First-principles data

TlAgTe (#62), carriers: holes, per-atom: 0.1 / r²SCAN / superconducting temperature with 0.1 holes per atom in r2SCAN 0.6 K / superconducting temperature by anisotropic theory with 0.1 holes per atom in r2SCAN 0.6 K / electron-phonon coupling λ with 0.1 holes per atom in r2SCAN 0.49 / logarithmic mean energy of the phonons that couple with 0.1 holes per atom in r2SCAN 4.9 meV
Te3Se3 (R3), carriers: holes, per-atom: 0.1 / r²SCAN / superconducting temperature with 0.1 holes per atom in r2SCAN 8.7 K / superconducting temperature by anisotropic theory with 0.1 holes per atom in r2SCAN 8.9 K / electron-phonon coupling λ with 0.1 holes per atom in r2SCAN 1.30 / logarithmic mean energy of the phonons that couple with 0.1 holes per atom in r2SCAN 7.3 meV
RuAs4 (#14), carriers: holes, per-atom: 0.1 / r²SCAN / superconducting temperature with 0.1 holes per atom in r2SCAN 5.2 K / superconducting temperature by anisotropic theory with 0.1 holes per atom in r2SCAN 5.0 K / electron-phonon coupling λ with 0.1 holes per atom in r2SCAN 0.69 / logarithmic mean energy of the phonons that couple with 0.1 holes per atom in r2SCAN 14.4 meV
CdSi7P2 (#119), carriers: holes, per-atom: 0.1 / r²SCAN / superconducting temperature with 0.1 holes per atom in r2SCAN 0.0 K / superconducting temperature by anisotropic theory with 0.1 holes per atom in r2SCAN 0.0 K / electron-phonon coupling λ with 0.1 holes per atom in r2SCAN 0.14 / logarithmic mean energy of the phonons that couple with 0.1 holes per atom in r2SCAN 20.8 meV
SiBCP (#160), carriers: holes, per-atom: 0.1 / r²SCAN / superconducting temperature with 0.1 holes per atom in r2SCAN 1.5 K / superconducting temperature by anisotropic theory with 0.1 holes per atom in r2SCAN 1.8 K / electron-phonon coupling λ with 0.1 holes per atom in r2SCAN 0.37 / logarithmic mean energy of the phonons that couple with 0.1 holes per atom in r2SCAN 57.4 meV
Ge2Te3 (#162), carriers: holes, per-atom: 0.1 / r²SCAN / superconducting temperature with 0.1 holes per atom in r2SCAN 4.1 K / superconducting temperature by anisotropic theory with 0.1 holes per atom in r2SCAN 4.4 K / electron-phonon coupling λ with 0.1 holes per atom in r2SCAN 1.17 / logarithmic mean energy of the phonons that couple with 0.1 holes per atom in r2SCAN 4.1 meV
cinnabar-type HgSe (P3121), carriers: holes, per-atom: 0.1 / r²SCAN / superconducting temperature with 0.1 holes per atom in r2SCAN 0.0 K / superconducting temperature by anisotropic theory with 0.1 holes per atom in r2SCAN 0.0 K / electron-phonon coupling λ with 0.1 holes per atom in r2SCAN 0.31 / logarithmic mean energy of the phonons that couple with 0.1 holes per atom in r2SCAN 5.9 meV
Na2InIrS4 (R-3m), carriers: holes, per-atom: 0.1 / r²SCAN / superconducting temperature with 0.1 holes per atom in r2SCAN 19.8 K / superconducting temperature by anisotropic theory with 0.1 holes per atom in r2SCAN 28.3 K / electron-phonon coupling λ with 0.1 holes per atom in r2SCAN 1.20 / logarithmic mean energy of the phonons that couple with 0.1 holes per atom in r2SCAN 18.0 meV
HgTe2 (#154), carriers: holes, per-atom: 0.1 / r²SCAN / superconducting temperature with 0.1 holes per atom in r2SCAN 3.9 K / superconducting temperature by anisotropic theory with 0.1 holes per atom in r2SCAN 4.4 K / electron-phonon coupling λ with 0.1 holes per atom in r2SCAN 0.95 / logarithmic mean energy of the phonons that couple with 0.1 holes per atom in r2SCAN 5.5 meV
Ag2CuTaTe4 (#111), carriers: holes, per-atom: 0.1 / r²SCAN / superconducting temperature with 0.1 holes per atom in r2SCAN 0.1 K / superconducting temperature by anisotropic theory with 0.1 holes per atom in r2SCAN 0.1 K / electron-phonon coupling λ with 0.1 holes per atom in r2SCAN 0.35 / logarithmic mean energy of the phonons that couple with 0.1 holes per atom in r2SCAN 7.3 meV
PdPtP4 (#14), carriers: holes, per-atom: 0.1 / r²SCAN / superconducting temperature with 0.1 holes per atom in r2SCAN 6.4 K / superconducting temperature by anisotropic theory with 0.1 holes per atom in r2SCAN 6.9 K / electron-phonon coupling λ with 0.1 holes per atom in r2SCAN 0.59 / logarithmic mean energy of the phonons that couple with 0.1 holes per atom in r2SCAN 28.3 meV
NaMo3Re3Te6Se2 (R3), carriers: holes, per-atom: 0.1 / r²SCAN / superconducting temperature with 0.1 holes per atom in r2SCAN 26.9 K / superconducting temperature by anisotropic theory with 0.1 holes per atom in r2SCAN 25.6 K / electron-phonon coupling λ with 0.1 holes per atom in r2SCAN 2.44 / logarithmic mean energy of the phonons that couple with 0.1 holes per atom in r2SCAN 10.9 meV
Sr4PbTe5 (R-3m), carriers: holes, per-atom: 0.1 / r²SCAN / superconducting temperature with 0.1 holes per atom in r2SCAN 0.0 K / superconducting temperature by anisotropic theory with 0.1 holes per atom in r2SCAN 0.4 K / electron-phonon coupling λ with 0.1 holes per atom in r2SCAN 0.33 / logarithmic mean energy of the phonons that couple with 0.1 holes per atom in r2SCAN 7.4 meV
rhombohedral GeTe, carriers: holes, per-atom: 0.1 / r²SCAN / superconducting temperature with 0.1 holes per atom in r2SCAN 1.6 K / superconducting temperature by anisotropic theory with 0.1 holes per atom in r2SCAN 1.8 K / electron-phonon coupling λ with 0.1 holes per atom in r2SCAN 0.57 / logarithmic mean energy of the phonons that couple with 0.1 holes per atom in r2SCAN 8.0 meV [measured: superconducting temperature 0.3 K (1.5e+21 carriers per cm³, p-type, Ge-deficient)]
CdZnSiTe4 (#82), carriers: holes, per-atom: 0.1 / r²SCAN / superconducting temperature with 0.1 holes per atom in r2SCAN 0.0 K / superconducting temperature by anisotropic theory with 0.1 holes per atom in r2SCAN 0.0 K / electron-phonon coupling λ with 0.1 holes per atom in r2SCAN 0.34 / logarithmic mean energy of the phonons that couple with 0.1 holes per atom in r2SCAN 6.8 meV
ScHSe (#187), carriers: holes, per-atom: 0.1 / r²SCAN / superconducting temperature with 0.1 holes per atom in r2SCAN 13.5 K / superconducting temperature by anisotropic theory with 0.1 holes per atom in r2SCAN 14.3 K / electron-phonon coupling λ with 0.1 holes per atom in r2SCAN 0.79 / logarithmic mean energy of the phonons that couple with 0.1 holes per atom in r2SCAN 27.9 meV
zinc-blende BeTe, carriers: holes, per-atom: 0.1 / r²SCAN / superconducting temperature with 0.1 holes per atom in r2SCAN 1.0 K / superconducting temperature by anisotropic theory with 0.1 holes per atom in r2SCAN 0.9 K / electron-phonon coupling λ with 0.1 holes per atom in r2SCAN 0.41 / logarithmic mean energy of the phonons that couple with 0.1 holes per atom in r2SCAN 23.2 meV
antifluorite Mg2Si, carriers: holes, per-atom: 0.1 / r²SCAN / superconducting temperature with 0.1 holes per atom in r2SCAN 0.0 K / superconducting temperature by anisotropic theory with 0.1 holes per atom in r2SCAN 0.0 K / electron-phonon coupling λ with 0.1 holes per atom in r2SCAN 0.20 / logarithmic mean energy of the phonons that couple with 0.1 holes per atom in r2SCAN 25.3 meV
Be3SiP2S2 (#115), carriers: holes, per-atom: 0.1 / r²SCAN / superconducting temperature with 0.1 holes per atom in r2SCAN 1.6 K / superconducting temperature by anisotropic theory with 0.1 holes per atom in r2SCAN 1.6 K / electron-phonon coupling λ with 0.1 holes per atom in r2SCAN 0.44 / logarithmic mean energy of the phonons that couple with 0.1 holes per atom in r2SCAN 25.3 meV
Be2SiP2S (#119), carriers: holes, per-atom: 0.1 / r²SCAN / superconducting temperature with 0.1 holes per atom in r2SCAN 6.1 K / superconducting temperature by anisotropic theory with 0.1 holes per atom in r2SCAN 6.5 K / electron-phonon coupling λ with 0.1 holes per atom in r2SCAN 0.62 / logarithmic mean energy of the phonons that couple with 0.1 holes per atom in r2SCAN 24.2 meV
HgTe4 (#152), carriers: holes, per-atom: 0.1 / r²SCAN / superconducting temperature with 0.1 holes per atom in r2SCAN 4.3 K / superconducting temperature by anisotropic theory with 0.1 holes per atom in r2SCAN 4.3 K / electron-phonon coupling λ with 0.1 holes per atom in r2SCAN 0.91 / logarithmic mean energy of the phonons that couple with 0.1 holes per atom in r2SCAN 6.2 meV
ZnTe, carriers: holes, per-atom: 0.1 / r²SCAN / superconducting temperature with 0.1 holes per atom in r2SCAN 0.0 K / superconducting temperature by anisotropic theory with 0.1 holes per atom in r2SCAN 0.0 K / electron-phonon coupling λ with 0.1 holes per atom in r2SCAN 0.27 / logarithmic mean energy of the phonons that couple with 0.1 holes per atom in r2SCAN 9.2 meV
LiBaAgSiTe4 (#82), carriers: holes, per-atom: 0.1 / r²SCAN / superconducting temperature with 0.1 holes per atom in r2SCAN 2.2 K / superconducting temperature by anisotropic theory with 0.1 holes per atom in r2SCAN 2.5 K / electron-phonon coupling λ with 0.1 holes per atom in r2SCAN 0.68 / logarithmic mean energy of the phonons that couple with 0.1 holes per atom in r2SCAN 7.0 meV
CdZnS4 (P21/c), carriers: holes, per-atom: 0.1 / r²SCAN / superconducting temperature with 0.1 holes per atom in r2SCAN 0.0 K / superconducting temperature by anisotropic theory with 0.1 holes per atom in r2SCAN 0.0 K / electron-phonon coupling λ with 0.1 holes per atom in r2SCAN 0.24 / logarithmic mean energy of the phonons that couple with 0.1 holes per atom in r2SCAN 19.0 meV